{"compound": "CaO6", "space_group": "Pmm2", "method": "r2SCAN meta-GGA", "magnetic moment [μB/atom]": 0.0}
{"compound": "MoFeGa6", "space_group": "P41212", "method": "r2SCAN meta-GGA", "magnetic moment [μB/atom]": 0.0}
{"compound": "Rb2LiFeF6", "space_group": "P4/mmm", "method": "HSE06 hybrid DFT", "band gap narrowing due to parallel spin alignment (HSE06) [eV]": 0.27, "HSE06 energy gap of the FM spin configuration [eV]": 4.19}
{"compound": "Ir2RuSi", "space_group": "I4/mcm", "method": "r2SCAN meta-GGA", "atomic volume [Å3/atom]": 14}
{"compound": "potassium manganese chloride", "space_group": "Pnma", "method": "a study of an altermagnet's splitting in HSE06 (with r2SCAN+U+rVV10's k-mesh correction)", "average altermagnetic spin splitting (HSE06) [eV]": 0.005}
{"compound": "Be11C4N2", "space_group": "P63mc", "method": "r2SCAN meta-GGA", "magnetic moment [μB/atom]": 0.0}
{"compound": "UTc2Sn", "space_group": "Fm-3m", "method": "DFT (PBE)", "atomic volume [Å3/atom]": 18}
{"compound": "KEuMn2O6", "space_group": "P4/mmm", "method": "r2SCAN meta-GGA", "theoretical density [g/cm³]": 6.17, "E_hull (compound itself excluded from the hull) [meV atom⁻¹]": 58, "cohesive energy [eV/atom]": 4.94}
{"compound": "NaErTe2", "space_group": "R-3m", "method": "HSE06 hybrid DFT", "remark": "4f levels left out", "computed Eg [eV]": 1.8}
{"compound": "SbP6Se3", "space_group": "P1", "method": "r2SCAN+D4", "atomic volume [Å3/atom]": 27}
{"compound": "LiCdVO4", "space_group": "Cmcm", "method": "r2SCAN+U", "atomic volume [Å3/atom]": 12}
{"compound": "YbAg", "space_group": "Pnma", "method": "r2SCAN meta-GGA", "theoretical density [g/cm³]": 9.26, "E_hull (compound itself excluded from the hull) [meV atom⁻¹]": -33, "cohesive energy [eV/atom]": 2.79, "density of states at the Fermi level [per eV per atom]": 0.79, "measured": "density 8.75 g/cm³ (low-temperature form, FeB type, X-ray density, X-ray diffraction)"}
{"compound": "neodymium disilicate", "space_group": "C2/m", "method": "r2SCAN meta-GGA", "remark": "4f levels left out", "computed Eg [eV]": 5.1}
{"compound": "Gd2AuAl6Si4", "space_group": "R-3m", "method": "DFT (PBE)", "maximum local magnetic moment [μB]": 6.93, "magnetization [T]": 0.63, "unsigned degree of spin polarisation at EF [%]": 21, "energy of the lowest non-ferromagnetic order relative to the ferromagnetic state [meV per magnetic atom]": 0.0}
{"compound": "TiFeBe2Ge", "space_group": "I4/mmm", "method": "r2SCAN meta-GGA", "shear modulus μ [GPa]": 88, "E-modulus [GPa]": 218}
{"compound": "PbFeGaO4", "space_group": "C2", "method": "r2SCAN+U", "maximum local magnetic moment [μB]": 3.70, "magnetization [T]": 0.00, "energy of the lowest non-ferromagnetic order relative to the ferromagnetic state [meV per magnetic atom]": -224.4}
{"compound": "MnFe2TcO6", "space_group": "Pc", "method": "r2SCAN+U", "E_form [eV/atom]": -1.8}
{"compound": "Mn3Ge", "space_group": "P63/mmc", "method": "DFT (PBE)", "magnetic moment [μB/atom]": 0.0, "measured": "Mn3Ge (D0_22, I4/mmm): saturation moment per atom 0.23 μB (298 K, composition Mn3.4Ge)"}
{"compound": "Sr2HfTiO6", "space_group": "P21", "method": "r2SCAN meta-GGA", "E_form [eV/atom]": -3.5}
{"compound": "Ca2Ni3Ge2", "space_group": "Pmma", "method": "r2SCAN meta-GGA", "theoretical density [g/cm³]": 5.35, "E_hull (compound itself excluded from the hull) [meV atom⁻¹]": -9, "cohesive energy [eV/atom]": 4.21, "density of states at the Fermi level [per eV per atom]": 0.56}
{"compound": "TiV2Mn2", "space_group": "P4/nmm", "method": "r2SCAN meta-GGA", "magnetic moment [μB/atom]": 0.0}
{"compound": "Cs2Ag2BeP2", "space_group": "C2/m", "method": "HSE06 hybrid DFT", "computed minimum direct energy gap [eV]": 2.74, "theoretical density [g/cm³]": 3.74, "E_hull (compound itself excluded from the hull) [meV atom⁻¹]": 39}
{"compound": "Na2Co5O10", "space_group": "C2/m", "method": "r2SCAN+U", "computed minimum direct energy gap [eV]": 1.60}
{"compound": "CsCl-type YIn", "method": "r2SCAN meta-GGA", "shear modulus μ [GPa]": 23, "E-modulus [GPa]": 62}
{"compound": "K4MoO4(SO4)", "space_group": "F222", "method": "PBE0", "electronic band gap at the PBE0 level [eV]": 6.26}
{"compound": "La2NiTcO6", "space_group": "P21/c", "method": "r2SCAN+U", "computed Eg [eV]": 2.0}
{"compound": "blue bronze K3Mo10O30", "method": "r2SCAN+rVV10", "shear modulus μ [GPa]": 40, "E-modulus [GPa]": 98}
{"compound": "zinc disulfate", "space_group": "P21", "method": "r2SCAN meta-GGA", "atomic volume [Å3/atom]": 13}
{"compound": "LiLaOS", "space_group": "P4/nmm", "method": "r2SCANh", "E_form [eV/atom]": -2.8}
{"compound": "Co3Ti3SbTe3", "space_group": "R3m", "method": "r2SCAN+rVV10", "E_form [eV/atom]": -0.6}
{"compound": "Li2MgSnSe4", "space_group": "I-42m", "method": "r2SCAN+rVV10", "atomic volume [Å3/atom]": 25}
{"compound": "CsCu3TiS4", "space_group": "P2", "method": "r2SCAN+rVV10", "theoretical density [g/cm³]": 3.82, "E_hull (compound itself excluded from the hull) [meV atom⁻¹]": 8, "cohesive energy [eV/atom]": 4.37}